{"formula": "Pt5NiGeSi2", "sg": "Amm2", "case": "(010) surface, 11.5 Å film", "xc": "PET-OMat-S (machine-learned potential)", "surface energy [J/m2]": 1.36}
{"formula": "HfZr₂MoC₄", "sg": "#160", "xc": "r2SCAN+SOC", "remark": "doubtful: it includes the strain energy of another functional's geometry", "formation energy [eV/atom]": -0.81}
{"formula": "InS", "sg": "Pnnm", "case": "Ga substituting for In, 1 in 16", "xc": "r2SCAN", "substitution energy [eV]": 0.12}
{"formula": "Fe2Ni3Al3", "sg": "Amm2", "xc": "r2SCAN", "remark": "doubtful", "transverse speed of sound in a polycrystal [km/s]": 3.667, "elastic Debye temperature [K]": 534.6}
{"formula": "Hf₂Co₁₂Si₇", "sg": "#174", "xc": "r2SCAN", "lattice constant a [Å]": 8.954, "lattice constant c [Å]": 3.540}
{"formula": "AuO", "sg": "#88", "case": "F-on-O substitution, 1 in every 16 substituted", "xc": "SevenNet-0+D3(BJ) (machine-learned potential)", "substitution energy [eV]": -0.69}
{"formula": "RbFeS₂O₈", "sg": "#147", "case": "neutral S vacancy defect, periodic cell with 36 atoms", "xc": "r2SCAN", "remark": "not the ground state", "largest spin moment on one atom [μB]": 4.087}
{"formula": "VMo2B2", "sg": "P4/mbm", "case": "(101) surface, 9.6 Å film", "xc": "LDA", "density of states within about 0.2 eV of the Fermi level [states/eV per atom]": 0.567}
{"formula": "Ca₆Mg₂N", "sg": "#225", "case": "neutral N vacancy defect, periodic cell with 36 atoms", "xc": "PBEsol", "density of states within about 0.4 eV of the Fermi level [states/eV per atom]": 0.884}
{"formula": "SrMoF₆", "sg": "#87", "case": "(110) face, d_slab = 13.0 Å", "xc": "AM05", "net magnetic moment [μB/atom]": 0.25}
{"formula": "Hf₂Te₃", "sg": "#11", "xc": "SG4", "remark": "doubtful", "density of states within about 0.2 eV of the Fermi level [states/eV per atom]": 0.358}
{"formula": "Ca₈BiSbTe₄Br₂", "sg": "#21", "xc": "r2SCAN", "mean electron effective mass [m_e]": 0.35}